First-principles data

At the HSE06 level, an O atom (bonded to 2 Si at 1.61 to 1.63 Å with an angle of 166°; 1.6 Å from the defect's centre; 0.4 Å into the amorphous SiO2 from the interface) at a Si dangling bond (backed by two Si and one O) (charge 0; spin moment 1 μB; 0.8 Å into the Si from the interface) in a stack of SiO$_{2}$ on (001)-oriented Si with 1.5% compressive biaxial strain applied (remark: one small model of the interface) shows an intrinsic-atomic-orbital (IAO) charge of O (ground state) of -0.90 e.
According to HSE06, an O atom (bonded to 2 Si at 1.60 to 1.61 Å with an angle of 151°; 5.5 Å from the defect's centre; 3.6 Å into the amorphous SiO2 from the interface) at interstitial O (charge 0; 6.2 Å into the amorphous SiO2 from the interface) in a stack of amorphous SiO$_{2}$ with an orthorhombic HfO$_{2}$(100) overlayer (remark: one small model of the interface) has an intrinsic-atomic-orbital (IAO) charge of O (ground state) of -0.92 e.
At the HSE06 level, an O atom (bonded to 1 Si at 1.66 Å and 1 P at 1.66 Å with an angle of 152°; bonded to the added P; 0.1 Å into the Si0.75Ge0.25 from the Si0.75Ge0.25/SiO2 interface at the channel's upper face) at a Si dangling bond (backed by one Ge, one O and one Si) with P in place of the Si (charge 0; 0.5 Å into the Si0.75Ge0.25 from the Si0.75Ge0.25/SiO2 interface at the channel's upper face) in a stack of HfO$_{2}$/SiO$_{2}$ on strained Si$_{0.75}$Ge$_{0.25}$(001) with the in-plane lattice constant of Si (remark: one small model of the interface; the alloy is an ordered stand-in) shows an intrinsic-atomic-orbital (IAO) charge of O (ground state) of -0.85 e.
At the HSE06 level, an O atom (bonded to 1 H at 0.98 Å, 1 Si at 1.67 Å and 1 Al at 1.95 Å; bonded to the added H; 1.0 Å into the amorphous Al2O3 from the interface) at an O vacancy with added H (charge +3; 1.9 Å into the amorphous Al2O3 from the interface) in a stack of amorphous Al$_{2}$O$_{3}$ film on amorphous SiO$_{2}$ (remark: one small model of the interface; includes a wider rearrangement of the stack; atoms move off their sites; the passivant doesn't stay bonded at the defect) shows an intrinsic-atomic-orbital (IAO) charge of O (ground state) of -0.74 e.
According to HSE06, an O atom (bonded to 3 Ga at 1.81 to 1.94 Å; 1.7 Å into the β-Ga2O3 from the interface) in a stack of amorphous-SiO$_{2}$/β-Ga$_{2}$O$_{3}$(-201) stack (remark: one small model of the interface) has an intrinsic-atomic-orbital (IAO) charge of O (ground state) of -0.79 e.
At the HSE06 level, an O atom (bonded to 2 Si at 1.64 to 1.67 Å with an angle of 141°; 3.4 Å from the defect's centre; 1.0 Å into the amorphous SiO2 from the Si/SiO2 interface at the channel's upper face) at a Si dangling bond (backed by three Si) (charge 0; spin moment 1 μB; 0.6 Å into the Si from the Si/SiO2 interface at the channel's upper face) in a stack of HfO2/SiO2 on Si(001) (remark: one small model of the interface) shows an intrinsic-atomic-orbital (IAO) charge of O (ground state) of -0.90 e.
At the HSE06 level, an O atom (bonded to 3 Hf at 1.95 to 2.63 Å; 1.7 Å into the amorphous HfO2 from the interface) in a stack of amorphous HfO$_{2}$ film on amorphous In$_{2}$O$_{3}$ (remark: one small model of the interface) shows an intrinsic-atomic-orbital (IAO) charge of O (ground state) of -0.74 e.
At the HSE06 on HSE06+D3(BJ) geometries level, an O atom (bonded to 1 H at 0.97 Å and 2 Al at 1.84 to 1.96 Å; 1.3 Å into the amorphous Al2O3 from the interface) in a stack of amorphous Al2O3 on monolayer WSe2 (remark: one small model of the interface) shows an intrinsic-atomic-orbital (IAO) charge of O (ground state) of -0.78 e.
According to HSE06, an O atom (bonded to 1 Ga at 1.89 Å, 1 Zn at 1.93 Å and 1 W at 1.97 Å; bonded to the added W; 1.9 Å into the amorphous InGa3Zn2O8 from the interface) at W on Ga's site with added H (charge +3; spin moment 1 μB; 2.7 Å into the amorphous InGa3Zn2O8 from the interface) in a stack of amorphous Al$_{2}$O$_{3}$ film on amorphous InGa$_{3}$Zn$_{2}$O$_{8}$ (remark: one small model of the interface; includes a wider rearrangement of the stack; a lower structure may be missing) has an intrinsic-atomic-orbital (IAO) charge of O (ground state) of -0.86 e.
At the HSE06 level, an O atom (bonded to 1 Al at 1.88 Å and 2 Hf at 2.05 to 2.16 Å; 2.8 Å from the defect's centre; 1.7 Å into the amorphous HfO2 from the interface) at an O vacancy (charge +2; 3.1 Å into the amorphous HfO2 from the interface) in a stack of amorphous HfO2 on amorphous Al2O3 (remark: one small model of the interface) shows an intrinsic-atomic-orbital (IAO) charge of O (ground state) of -0.83 e.
At the HSE06 level, an O atom (bonded to 2 Si at 1.63 to 1.65 Å with an angle of 121°; 3.4 Å from the defect's centre; 1.8 Å into the Si from the interface) at a Si dangling bond (backed by three Si, a model of the Pb1 centre) (charge 0; spin moment 1 μB; 1.1 Å into the Si from the interface) in a stack of Si$_{4}$O$_{5}$N$_{2}$ film on the Si(001) substrate (remark: one small model of the interface) shows an intrinsic-atomic-orbital (IAO) charge of O (ground state) of -0.92 e.
According to HSE06, an O atom (bonded to 2 Si at 1.65 to 1.67 Å with an angle of 136°; 1.0 Å into the amorphous SiO2 from the interface at the Si face (0001) of 4H-SiC) in a stack of model 3 of the polar SiO$_{2}$/4H-SiC interfaces (remark: one small model of the interface) has an intrinsic-atomic-orbital (IAO) charge of O (ground state) of -0.90 e.
According to HSE06, an O atom (bonded to 2 Hf at 1.95 to 1.96 Å with an angle of 132°; 1.3 Å into the amorphous HfO2 from the interface) in a stack of HfO2 on In-terminated InAs(001) (remark: one small model of the interface) has an intrinsic-atomic-orbital (IAO) charge of O (ground state) of -0.74 e.
At the HSE06 on HSE06+D3(BJ) geometries level, an O atom (bonded to 4 Al at 1.81 to 2.03 Å; 3.6 Å into the amorphous Al2O3 from the interface) in a stack of amorphous Al2O3 on SnO(001) (remark: one small model of the interface) shows an intrinsic-atomic-orbital (IAO) charge of O (ground state) of -0.86 e.
At the HSE06 level, an O atom (bonded to 2 Al at 1.79 to 1.86 Å and 1 Zr at 2.06 Å; 2.9 Å from the defect's centre; 1.0 Å into the amorphous Al2O3 from the interface) at interstitial H (charge +1; at the interface) in a stack of amorphous ZrO$_{2}$ film on amorphous Al$_{2}$O$_{3}$ (remark: one small model of the interface) shows an intrinsic-atomic-orbital (IAO) charge of O (ground state) of -0.86 e.
At the HSE06 level, an O atom (bonded to 1 H at 0.98 Å, 1 Zn at 1.95 Å and 1 In at 2.15 Å; bonded to the added H; 1.5 Å into the amorphous In3GaZn2O8 from the interface) at an O vacancy with added 2 H (charge +3; spin moment 1 μB; 1.9 Å into the amorphous In3GaZn2O8 from the interface) in a stack of amorphous Al$_{2}$O$_{3}$ film on amorphous In$_{3}$GaZn$_{2}$O$_{8}$ (remark: one small model of the interface; includes a wider rearrangement of the stack; the passivant doesn't stay bonded at the defect) shows an intrinsic-atomic-orbital (IAO) charge of O (ground state) of -0.88 e.
According to HSE06, an O atom (bonded to 2 Al at 1.69 to 1.74 Å with an angle of 143°; 1.6 Å into the amorphous Al2O3 from the interface) in a stack of In-terminated InAs(001) capped with Al$_{2}$O$_{3}$ (remark: one small model of the interface) has an intrinsic-atomic-orbital (IAO) charge of O (ground state) of -0.94 e.
According to HSE06, an O atom (bonded to 2 Al at 1.70 Å with an angle of 136°; 3.6 Å into the amorphous Al2O3 from the interface) in a stack of Al$_{2}$O$_{3}$ film on the Si(001) substrate (remark: one small model of the interface) has an intrinsic-atomic-orbital (IAO) charge of O (ground state) of -0.97 e.
At the HSE06 level, an O atom (bonded to 1 Sn at 1.92 Å and 2 In at 2.15 to 2.18 Å; bonded to the added Sn; 1.1 Å into the amorphous InGaZnO4 from the interface) at Sn on Ga's site with added H (charge +2; 3.1 Å into the amorphous InGaZnO4 from the interface) in a stack of amorphous SiO$_{2}$ film on amorphous InGaZnO$_{4}$ (remark: one small model of the interface) shows an intrinsic-atomic-orbital (IAO) charge of O (ground state) of -0.86 e.
According to HSE06, an O atom (bonded to 2 Zn at 1.90 to 2.15 Å, 1 Ga at 2.04 Å and 1 In at 2.07 Å; 6.4 Å into the amorphous In3GaZn2O8 from the interface) in a stack of amorphous HfO$_{2}$ film on amorphous In$_{3}$GaZn$_{2}$O$_{8}$ (remark: one small model of the interface) has an intrinsic-atomic-orbital (IAO) charge of O (ground state) of -1.04 e.
At the HSE06 level, an O atom (bonded to 2 Al at 1.77 to 1.79 Å and 2 In at 2.23 to 2.46 Å; 4.4 Å from the defect's centre; at the interface) at an O vacancy (charge +2; 1.2 Å into the amorphous Al2O3 from the interface) in a stack of amorphous Al$_{2}$O$_{3}$ film on bixbyite-phase In$_{2}$O$_{3}$(001) (remark: one small model of the interface) shows an intrinsic-atomic-orbital (IAO) charge of O (ground state) of -0.87 e.
According to HSE06, an O atom (bonded to 2 Si at 1.70 to 1.78 Å and 1 Al at 1.98 Å; 0.7 Å into the amorphous Si3N4 from the interface) in a stack of amorphous Al$_{2}$O$_{3}$ film on amorphous Si$_{3}$N$_{4}$ (remark: one small model of the interface) has an intrinsic-atomic-orbital (IAO) charge of O (ground state) of -0.83 e.
At the HSE06 level, an O atom (bonded to 2 Si at 1.63 Å with an angle of 130°; 5.9 Å into the amorphous SiO2 from the interface) in a stack of amorphous Hf$_{0.5}$Zr$_{0.5}$O$_{2}$ film on amorphous SiO$_{2}$ (remark: one small model of the interface) shows an intrinsic-atomic-orbital (IAO) charge of O (ground state) of -0.91 e.